Computed values

At the r2SCAN+rVV10 with HSE06 band edges level, a film of cubic VH₂(110) on cubic MgTe₂(110) (remark: this method failed a lab check: a barrier's change between two metals on one substrate) shows an n-type SBH of 0.65 eV and a p-type SBH of 1.09 eV.

According to r2SCAN+rVV10, anti-ThCr2Si2-type La₂BiO₂(101) on a cubic ZnS(110) substrate (remark: this method failed a lab check: work of separation) has an ideal work of separation (W_sep) of 0.68 J/m2.

At the r2SCAN level, crystalline Nb₃MoN₄ deposited on amorphous HfO₂, with 2 O/nm² at the interface (remark: a learned potential made the glass) shows a vacuum WF of the gate electrode with the dielectric removed of 4.973 eV and an ideal work of separation with unrelaxed surfaces of 3.741 J/m2.

According to r2SCAN with hybrid band edges, the amorphous Ta₀.₇Ca₀.₃O₁.₄₉N₀.₃₇/GaN heterojunction (remark: a learned potential made the glass; this method failed a lab check: barrier for electrons) has a CBO (Ta₀.₇Ca₀.₃O₁.₄₉N₀.₃₇ relative to GaN) of 0.973 eV.

At the r2SCAN with HSE06 band edges level, ZrN on Si(001) (remark: this method failed its lab check) shows an n-type SBH of 0.32 eV and a p-type SBH of 0.80 eV.

At the r2SCAN+rVV10 with HSE06 band edges level, a film of α-Al(110) on orthorhombic MoO₃(100) (remark: this method failed a lab check: a barrier's change between two metals on one substrate) shows an n-type SBH of 0.16 eV and a p-type SBH of 3.05 eV.

According to r2SCAN+rVV10, monolayer PtSe2 on NbSe2 has a work of separation without relaxation of 0.303 J/m2, an interlayer distance of 3.272 angstrom, a contact work function of 5.773 eV and a change in vacuum level upon adsorption of the 2D material of -0.334 eV.

At the r2SCAN+rVV10 level, Mg(0001)/TaB(111) shows a separation work of 2.49 J/m2, a work of adhesion (limited to the metal's work of cohesion) of 1.33 J/m2, a Young–Dupré contact angle of 0 ° and an interfacial distance of 1.98 angstrom.

According to r2SCAN, YNi5 on 3C-SiC(001) has a specific interfacial energy of 1.63 J/m2.

At the r2SCAN+rVV10 with HSE06 band edges level, a film of cubic Nb₃Sn(110) on monoclinic Ta₂O₅(100) (remark: this method failed a lab check: a barrier's change between two metals on one substrate) shows an n-type SBH of 0.31 eV and a p-type SBH of 4.38 eV.

At the r2SCAN level, the amorphous Be₀.₈Si₀.₂O₁.₂/GaN heterojunction (remark: a learned potential made the glass) shows a mass density of the insulator of 2.326 g/cm3 and an optical permittivity of the dielectric of 2.467.

At the r2SCAN level, a Sc₃CoC₄ contact to Si(001) shows a specific interfacial energy of 0.34 J/m2.

According to r2SCAN+rVV10 with HSE06 band edges, a film of C15 MgCu₂(100) on orthorhombic InGaN₂(010) [wurtzite (10-10)] (remark: this method failed a lab check: a barrier's change between two metals on one substrate) has an n-type SBH of 0.29 eV and a p-type SBH of 1.31 eV.

At the r2SCAN+rVV10 level, γ′-Cu₃Al(001) on a trigonal SrZn₂P₂(101̄1) substrate shows a shortest distance across the interface of 2.42 angstrom and an interface dipole Δ of 1.35 eV.

According to r2SCAN with hybrid band edges, amorphous Nb0.8Al0.2O2.3 on GaN (remark: a learned potential made the glass) has a VBO (hole barrier) of 1.45 eV.

At the r2SCAN level, the amorphous SiₓZr₁₋ₓO₂ (x = 0.8)/1L-MoS₂ heterojunction (remark: a learned potential made the glass; this method failed its lab check) shows a mass density of the insulator of 2.627 g/cm3 and an optical permittivity of the dielectric of 2.398.

According to r2SCAN+rVV10, Fm-3m Al(100) on F-43m BN(110) (remark: this method failed a lab check: work of separation) has an ideal work of separation (W_sep) of 1.27 J/m2.

According to r2SCAN, a V contact to CdS(0001) has a specific interfacial energy of -0.54 J/m2.

At the r2SCAN+rVV10 level, cubic ZrRu(110) on an orthorhombic Na₂PtO₂(001) substrate (remark: this method failed a lab check: work of separation) shows an ideal work of separation (W_sep) of 2.07 J/m2.

According to r2SCAN with HSE06 band edges, a VPt₂ contact to ZnSe(110) (remark: this method failed its lab check) has an n-type SBH of 0.90 eV and a p-type SBH of 1.40 eV.

According to r2SCAN+rVV10, In(101) on PtCoO2(01−12) (delafossite structure) (remark: this method failed its lab check) has a separation work of 1.65 J/m2, a work of adhesion (limited to the metal's work of cohesion) of 1.03 J/m2 and a Young–Dupré contact angle of 0 °.

According to r2SCAN+rVV10 with dielectric-dependent hybrid r2SCAN band edges, the cubic ZnSe(100)/tetragonal CdSnP₂(100) heterojunction, lattice match 3 (remark: not checked against measurements) has a ΔE_v (ZnSe relative to CdSnP₂) of -0.36 eV and a ΔE_c (ZnSe relative to CdSnP₂) of 1.10 eV.

According to r2SCAN+rVV10 with HSE06 band edges, Fm-3m Co2MnSn(110) on F-43m InAs(110) (remark: this method failed a lab check: a barrier's change between two metals on one substrate) has an n-type SBH of -0.64 eV and a p-type SBH of 0.93 eV.

According to r2SCAN+rVV10 with HSE06 band edges, Pnma Ca2Ge(100) on Pm-3m BaZrO3(100) has a ΔE_v (Ca₂Ge relative to BaZrO₃) of 4.41 eV and a ΔE_c (Ca₂Ge relative to BaZrO₃) of 0.42 eV.

According to r2SCAN+rVV10, a two-layer NbO₂I slab has a work of adhesion (W_ad) of 0.272 J/m2, a shear stiffness K_s of 15.9 GPa/nm and a vertical separation Δz from the lower layer's top atom to the upper layer's bottom atom of 3.153 angstrom.

According to r2SCAN+rVV10, P4/mmm TiAl(110) on P-4m2 AlInAs2(100) [zincblende (110)] has a shortest distance across the interface of 2.60 angstrom and an interface dipole Δ of -0.19 eV.

At the r2SCAN+rVV10 with HSE06 band edges level, Fm-3m NdSb(100) on Immm RbO(001) (remark: this method failed a lab check: a barrier's change between two metals on one substrate; 4f levels left out) shows an n-type SBH of 2.66 eV and a p-type SBH of 0.84 eV.

At the r2SCAN+rVV10 level, tetragonal NbAs(103) on a rhombohedral KErS₂(101̄4) substrate (remark: this method failed a lab check: work of separation) shows an ideal work of separation (W_sep) of 0.65 J/m2.

According to r2SCAN+rVV10 with HSE06 band edges, Pmmn CrSBr(001) on I-42d CdSnP2(110) has a ΔE_v (CrSBr relative to CdSnP₂) of -1.12 eV and a ΔE_c (CrSBr relative to CdSnP₂) of -0.58 eV.

According to a dielectric-dependent hybrid + SOC, LaScO₃/BaZrₓTi₁₋ₓO₃ (x = 0.75), coherently strained to (001)-oriented BaZr₀.₇₅Ti₀.₂₅O₃ has a ΔE_v (LaScO₃ relative to BaZr₀.₇₅Ti₀.₂₅O₃) of 0.091 eV, a theoretical E_g(LaScO₃) of 5.994 eV and a theoretical E_g(BaZr₀.₇₅Ti₀.₂₅O₃) of 4.255 eV.

At the r2SCAN+rVV10 level, rock-salt ThP(100) on an orthorhombic PbCl₂(100) substrate (remark: this method failed a lab check: work of separation) shows an ideal work of separation (W_sep) of 0.93 J/m2.

At the r2SCAN level, a Rh₃Te₂ contact to GaP(001) shows a specific interfacial energy of 0.34 J/m2.